First-principles data

amorphous In-Ga-Zn-O (In:Ga:Zn = 2:3:1), O atom (bonded to 1 In, 1 Ga and 1 Zn at 1.84 to 2.12 Å), defect-free, quenched sample 8; r2SCAN with semicore states (remark: such values missed their lab check; a learned potential made the glass); ¹⁷O quadrupole coupling constant (C_Q) 4.36 MHz
bare (101) surface of anatase TiO2, ordered monolayer of the thiol C6H5F9S (R-SH → RS* + H*, R = 1H,1H,2H,2H-perfluorohexyl, H* on a surface anion); r2SCAN+rVV10 on rev-vdW-DF2 geometries (remark: this kind of calculation missed its lab check; at one density or more, protons moved, so the layer isn't quite the equation's product); surface coverage that minimizes the energy per molecule (out of 2.07, 2.58 and 3.45) 2.58 molecules/nm²
ferroelectric orthorhombic HfO2, (N_O + Al_Hf) complex, charge +3, spin 1/2, on the O site with 3 Hf at a mean 2.10 Å, about C1 symmetry, nucleus: Hf with 7 O at 2.09 to 2.25 Å, 3.17 Å from the atom with the most spin; DD-PBE0 on HSE06 geometries (remark: the electron may be partly the host's own; the isotropic part lacks core polarization); isotropic hyperfine coupling constant of ¹⁷⁷Hf 13.0 MHz; dipolar ¹⁷⁷Hf hyperfine coupling constant T (A∥ = a_iso + 2T) 1.34 MHz
OsSi (space group No. 221), freestanding [100]-oriented nanowire, 0.57 nm in diameter,, 6 atoms per repeat, as Os3Si3, 300 K, current along the wire; PBEsol + non-self-consistent spin-orbit coupling on rescaled r2SCAN geometries (remark: not checked against measurements; functionals differ widely on its moments; its moments gain little, and may vanish with more k-points; run without spin, though it may be magnetic); ballistic conductance 2.90 G₀; Sharvin conductance per unit cross section G_Sh/A 0.867 ×10¹⁵ S/m²; ratio of ballistic conductance per cross-sectional area to that of the bulk 2.44; relative conductivity σ/σ_bulk (constant-τ approximation, same τ for both) 1.12
transition state for diffusion of N into the Al-terminated γ-TiAl(110) surface, indices of the four-atom cell, 1.5 N atoms/nm², between its most stable site up to 2.15 Å deep and that 2.15 to 5 Å deep; rev-vdW-DF2; maximum host-atom displacement Δr_max 0.33 angstrom; energy penalty for host lattice deformation 0.74 eV
amorphous GeSe, reaction Ge-Se + HCl → Ge-Cl + H-Se of one molecule with one Ge-Se bond, at one 2.4 Å bond picked as typical, with the attacked Ge bonded to 2 Se and 2 Ge, and the leaving Se to 2 Ge at an angle of 96° to the bond, in the product; r2SCAN+rVV10 (remark: a learned potential made the glass; the attacked bond doesn't fully break); interatomic distance from the attacked Ge center to the leaving-group Se 2.73 angstrom; distance from the molecule-derived Cl to the attacked Ge site 2.41 angstrom; interatomic distance between the reacting molecule's Cl and the migrating H 4.35 angstrom; internuclear distance r from the migrating H to the leaving-group Se 1.48 angstrom
amorphous SiO2 with 1.4 free OH per nm², etch step (*O)2SiF2 + HCl(g) → (*O)SiClF2 + *OH (HCl breaking the Si-O back bond; once the site has reacted with 1 HF), at the Si that starts bonded to F at 1.58, F at 1.58, O at 1.59 and O at 1.61 Å, whose 1.59 Å bond breaks, 1.45 nm² cell; HSE06-D3(BJ)//r2SCAN+rVV10 (remark: one patch of a glass that a learned potential made; one site of one small amorphous model; the surface is metastable, as it has a lower form); calculated initial thin-slab band gap including surface states 7.12 eV; highest occupied orbital energy of the initial slab on the absolute vacuum scale -9.14 eV; slab conduction band minimum (CBM) including surface states, relative to vacuum, before reaction -2.01 eV; calculated electronic band gap of the product-adsorbed thin slab, with surface states included 6.84 eV
rutile SnO2, Rh_Sn center, charge +1, spin 1, about D2h symmetry, nucleus: Sn with 6 O at 2.05 to 2.13 Å, 3.73 Å from the atom with the most spin, mean of 4 alike; DD-PBE0 on HSE06 geometries; spin-up minus spin-down electron count in the atom's Voronoi cell -0.001 electrons
isolated Ni(ads) at step B (triangular microfacet) of Mg(0001); transition-state theory on RPBE with r2SCAN+rVV10's prefactor (remark: the same calculation in r2SCAN+rVV10 missed its lab check on barriers; the adatom is metastable, as it's lower once it enters or rearranges the surface); edge-diffusion jump rate per path along the base of the step at 25 °C 8.8e+07 s⁻¹; edge-diffusion jump rate per path along the base of the step at 100 °C 7e+08 s⁻¹; edge-diffusion jump rate per path along the base of the step at 250 °C 7.4e+09 s⁻¹; edge-diffusion jump rate per path along the base of the step at 400 °C 2.7e+10 s⁻¹
carbon interstitial close to the amorphous Al2O3/amorphous InGaZn4O7 interface, 1.8 Å into the amorphous InGaZn4O7 from interface 1, bonded to 3 O at charge +4, bonded to 1 O + 2 Zn at charge 0, Fermi level at the VBM of amorphous InGaZn4O7, against graphite; DFT (r2SCAN) (remark: one site in one model; not checked against measurements); formation energy for a defect charge of +1 2.73 eV
TiSi (space group No. 62), interstitial P diffusion, at the highest saddle for diffusion in three dimensions, P next to 3 Si and 3 Ti, host Ti displaced off the lattice sites; DFT (r2SCAN); q_Bader(P) -1.67 e; V_Bader(P) 18.0 Å3
prereaction complex for gas-phase formation of Ta(CH3)2Cl2I and CH4 from Ta(CH3)3Cl2 and HI by protonolysis, singlet; r2SCAN-D4//ωB97X-D3(BJ) (remark: not checked against measurements); relative enthalpy at 298 K (vs. separated reactants) -6.5 kJ mol⁻¹
O vacancy near the interface of SiO2 on strain-relaxed Si0.5Ge0.5(001), 0.0 Å into the amorphous SiO2 from interface 1, at a site bonded to 2 Si; hybrid DFT (HSE06) (remark: one site in one model; shallow levels aren't counted); thermodynamically stable charge state for all Fermi levels in the Si0.5Ge0.5 gap 0.00 e
fcc Rh(111) / ~10 Å melt-quenched W2N / fcc Rh(111) junction, the lowest in energy of 3 small samples, listed from the bottom up, close-packed rows parallel, the two leads aligned; LAK + Landauer transport (remark: the same calculation in r2SCAN missed its lab check on sharp joins of pure metals; a learned potential made the glass); specific resistance 2.89 fΩ m²; average reflection probability R 86.6 %; Landauer conductance per unit cross-sectional area 0.3000 ×10¹⁵ S/m²
an O vacancy with added NH near the interface of Al2O3 on GaN(0001), 0.8 Å into the amorphous Al2O3 from interface 1, the Ga face, (0001), of GaN against Al2O3; HISS (remark: one site in one model; the glass itself may hold the carrier; the same calculation in HSE06 missed its lab check); (+1/0) charge transition level above the VBM of GaN 0.07 eV
rearranged form of amorphous Si3N4 with F and NH, one impact of a neutral 25 eV Ne atom, incident along the normal, aimed at a point 0.1 Å from the highest Si atom, on a line that passes 0.69 Å from F 0.6 Å above the top and 0.10 Å from Si 0.8 Å below the top, slab at 0 K, depths below the host's highest atom, negative above it; r2SCAN molecular dynamics (remark: one trajectory, not a mean; a learned potential made the glass); projectile depth at 0.8 fs -3.37 angstrom; projectile depth at 5 fs -2.72 angstrom; projectile depth at 9.3 fs -2.07 angstrom; projectile depth at 13.2 fs -1.57 angstrom; projectile depth at 15.8 fs -1.37 angstrom; projectile depth at 22.7 fs -0.99 angstrom